Crystal; Space group; System; Method; Remark; Result
the reaction CoCp(CO)2* → Co(cyclo[CCHCHCHCH])(CO)2* + H* on Co/Si-terminated CoSi(100) precovered with 20.5 Co per nm²; -; 1.56 nm² cell; RPBE//rev-vdW-DF2; "may include the slab's own magnetism; a pose with a barely broken bond is lower; an adsorbate's ring lies on the surface, and has nearly left its metal; an adsorbed state may be short-lived; it may split as it lands"; activation barrier from the adsorbed reactant 0.97 eV
4H-SiC; P63mc; oxygen–magnesium complex (O(i)–Mg(Si)), 4H polytype, charge +1, Cs symmetry, local vibrational mode: the only one, mainly a stretch of C-O; PBEsol at r2SCAN's lattice; -; harmonic wavenumber 1280 cm-1
amorphous In-Zn oxide (In:Zn = 1:2); -; "In atom (bonded to 6 O; 2.79 Å from the defect) at interstitial H (charge +1; as a hydroxyl; nearest metals Zn at 2.2 Å, Zn at 2.5 Å, In at 2.6 Å, In at 2.6 Å and In at 2.8 Å)"; r²SCAN; "such values missed their lab check, which had only other elements; a learned potential made the glass; the sign means little, as η is near 1"; "quadrupole coupling C_Q of ¹¹⁵In 163 MHz; field-gradient asymmetry η 0.96"
a-Ga-Zn-O (cation ratio Ga:Zn = 5:1); -; "O atom (bonded to 2 Ga and 1 Zn; 2.31 Å from the defect) at interstitial H (charge -1; as a hydroxyl; nearest metals Ga at 2.3 Å, Ga at 2.3 Å, Zn at 3.0 Å, Ga at 3.0 Å and Ga at 3.1 Å)"; r²SCAN; "such values missed their lab check; a learned potential made the glass; the structure isn't a minimum in HSE06; metals trap two of the electrons"; "quadrupole coupling C_Q of ¹⁷O 5.53 MHz; field-gradient asymmetry η 0.61"
Ir(acac)(CO)2/O2 thermal ALD process for Ir on Ir(100); -; doses: 10 Pa for 2 s then 100 Pa for 10 s, with 5 s purges, acac: acetylacetonate; a mean-field microkinetic model on rev-vdW-DF2 (worse than guessing on published processes); "this model missed its lab check; the model has no sink for the precursor's carbon, so any that stays limits growth; no sign that the precursor is stable; the precursor may go on decomposing, so the real window may end far lower; the film may be impure; near this end, the outcome rests on a by-product's vapour pressure, which is very unsure; near this end, etching may be this functional's error"; highest temperature of the ALD window (scanned from 50 to 400 °C) 375 °C
monoclinic HfO2; -; vacancy–zirconium complex (Va(O)–Zr(Hf)), charge state -2, at the O site coordinated by 4 Hf at 2.14–2.25 Å; r²SCAN; "such values missed their lab check; the ground state's spin is unsure"; "initial-state O 1s binding-energy shift from the perfect crystal (one atom 2.1 Å from the defect's centre) -0.35 eV; initial-state O 1s binding-energy shift from the perfect crystal (one atom 2.3 Å from the defect's centre, the lower in value of 2 sorts there) -0.48 eV; initial-state O 1s binding-energy shift from the perfect crystal (one atom 2.3 Å from the defect's centre, the higher in value of 2 sorts there) -0.38 eV; initial-state O 1s binding-energy shift from the perfect crystal (one atom 2.6 Å from the defect's centre) -0.65 eV; initial-state O 1s binding-energy shift from the perfect crystal (one atom 2.9 Å from the defect's centre) -0.55 eV; initial-state O 1s binding-energy shift from the perfect crystal (one atom 3.1 Å from the defect's centre, the lower in value of 2 sorts there) -0.60 eV"
reaction Ru(cod)(CO)3* → Ru(cod)(CO)2* + CO* on Ru(0001) precovered with 7.5 CO per nm²; -; 1.59 nm² cell, cod: 1,5-cyclooctadiene; harmonic transition-state theory on rev-vdW-DF2; "this method missed its lab check on clean surfaces' barriers; a ligand is bound by another atom than usual; may be too fast, as any rise to the separated fragments isn't counted"; "log10 of the forward rate constant in s⁻¹ (200 °C) 10.8; log10 of the forward rate constant in s⁻¹ (300 °C) 11.1; log10 of the forward rate constant in s⁻¹ (400 °C) 11.3"
Pb-doped GaN (P63mc, 1.39% of Ga sites substituted, 6.1×10²⁰ cm⁻³); -; neutral dopants arranged periodically, fixed undoped r2SCAN cell, without spin-orbit interaction; TASK on r2SCAN geometries; not checked against measurements; "calculated mean energy of the majority-spin Pb s level in the gap (above the valence band edge) 2.11 eV; calculated bottom of the majority-spin Pb s level in the gap (above the valence band edge) 1.96 eV; calculated top of the majority-spin Pb s level in the gap (above the valence band edge) 2.15 eV; filling of the majority-spin Pb s level in the gap 100 %; share on Pb of the majority-spin Pb s level in the gap 32 %"
hydrogen-terminated germanium (111) with one Ge-H bond per top-layer atom; -; etch step (*Ge)SiCl3 + HF(g) + H2O(g) → *GeH + H2O(g) + SiCl3F(g) (HF breaking the last Si-Ge back bond, with H2O as the proton's relay), 1.25 nm² slab model; transition-state theory on HSE06-D3(BJ)//r2SCAN+rVV10 with a ωB97M-V cluster correction; r2SCAN+rVV10 missed its lab check on barriers; "log10 of the rate constant of crossing the barrier in s⁻¹ (from the adsorbed state, 25 °C) -19.5; log10 of the rate constant of crossing the barrier in s⁻¹ (from the adsorbed state, 250 °C) -6.9; log10 of the rate constant of crossing the barrier in s⁻¹ (from the adsorbed state, 600 °C) -0.2"
a shorted capacitor of polar (Pca21) Hf0.5Zr0.5O2 (001) between Si-ended CoSi2(001) electrodes; -; 8 cation planes thick, ordered alloy, fluorite-type CoSi2 strained to fit the film, abrupt single-domain model, polarization counted from cubic fluorite, with 1/2 H added for each outermost cation at its top interface; RPBE on r2SCAN+rVV10 geometries; "not checked against measurements; the electrode is strained by up to 5.1%"; "difference between the polarities in the two interfaces' mean electron barrier (polarized up minus down) -0.21 eV; energy difference between the polarities (polarized up minus down) 0.49 J/m²"
tetragonal (P4mm) PbTiO3(001) sandwiched between short-circuited Rh(001) electrodes; -; 16 cation planes thick, TiO2 bottom and PbO top terminations, fcc Rh coherently strained to the film, atomically sharp monodomain model, upward polarization (toward the top interface); RPBE on r2SCAN+rVV10 geometries; not checked against measurements; out-of-plane electric field in the film (negative if it opposes the polarization) 0.0 MV/cm
reaction of HF with SiF3–NHCH3 (model compound for SiCN) that cleaves the Si–N linkage in aqueous solution; -; 3 additional explicit water molecules, 1 M etchant, associative mechanism; DLPNO-CCSD(T)/CBS//B3LYP-D4 plus ωB97M-V/SMD solvation; this method missed its lab check; "Gibbs energy of the reactant complex relative to the separated reactants (25 °C) 30.2 kJ/mol; Gibbs energy of the first transition state relative to the separated reactants (Si-F forms and 2 H transfers, 25 °C) 40.3 kJ/mol; Gibbs energy of the first intermediate relative to the separated reactants (adduct, 25 °C) 10.8 kJ/mol; Gibbs energy of the second intermediate relative to the separated reactants (adduct, 25 °C) -66.4 kJ/mol; Gibbs energy of the third transition state relative to the separated reactants (Si-O forms, 25 °C) -51.7 kJ/mol; Gibbs energy of the third intermediate relative to the separated reactants (adduct, 25 °C) -82.2 kJ/mol"
a-Ga-Zn-O (cation ratio Ga:Zn = 1:1); -; "Zn atom (bonded to 4 O; 3.89 Å from the defect) at interstitial H (charge -1; as a hydroxyl; nearest metals Ga at 2.3 Å, Zn at 2.4 Å, Zn at 2.6 Å, Zn at 2.7 Å and Zn at 2.9 Å)"; r²SCAN; "not checked against measurements; a learned potential made the glass; metals trap two of the electrons; without the cell's charged background, about 0.2 eV higher per unit of positive charge; with the core hole its sign may differ"; "initial-state Zn 1s binding-energy shift (relative to its element's mean in the defect-free film) -0.05 eV; initial-state Zn 1s binding-energy shift (relative to the same atom without the defect) 0.07 eV"
bare β-Si3N4(0001); -; Mo atom (bonded to 6 C, and to Si of the surface) of intact adsorbed Mo(CO)6, coverage 0.67 per nm²; PBEsol ΔSCF on r2SCAN+rVV10 geometries; "not checked against measurements; the surface is metastable, as it has a lower form; at best metastable, as a reacted form is lower; less sure for a transition metal in a compound"; core-level Mo 3d5/2 binding-energy shift (relative to Mo bonded to 6 C in gaseous hexacarbonylmolybdenum) -0.73 eV
WSe2; P63/mmc; 2H structure, (0001)[2-1-10] shear strain applied, other strain components free to relax; rev-vdW-DF2; -; "true shear stress (at 8.3% shear strain) 0.55 GPa; true shear stress (at 8.8% shear strain) 0.54 GPa; true shear stress (at 10.5% shear strain) 0.47 GPa"
amorphous In-Ga-Zn oxide (In:Ga:Zn = 10:1:1); -; "In atom (with a share of the trapped electrons; neighbours O at 2.14, 2.17, 2.19 and 2.32 Å; nearest metal Ga at 2.75 Å; 1.62 Å from the defect) at an O vacancy (charge 0; the missing O was bonded to 2 In and 1 Ga; nearest metals Ga at 1.5 Å, In at 1.6 Å, In at 2.3 Å, In at 3.2 Å and In at 3.5 Å)"; LAK on r2SCAN geometries; "such values missed their lab check, which had only other elements; a learned potential made the glass"; "quadrupole coupling C_Q of ¹¹⁵In -328 MHz; field-gradient asymmetry η 0.59"